Simulation summary

ωB97X-D3(BJ) gives gaseous Mo(vtms)(CO)4⁺ (doublet, cation of: tetracarbonyl(vinyltrimethylsilane)molybdenum) (remark: a structure keeps a stray imaginary mode) a zero-point energy of 5.268 eV.